Computed values

monolayer MoS2 with 8.6 Cl per nm² adsorbed, periodic surface cell, 1.40 nm² in area by r2SCAN+rVV10 (remark: a rebuilt layer, which a real surface needn't reach; from a provisional projection) => mean ICOHP of the intact back bonds to S before the modification (surface Mo bonded to 1 Cl of the added atoms) -3.46 eV, mean ICOHP of the intact back bonds to S after the modification (surface Mo bonded to 1 Cl of the added atoms) -3.61 eV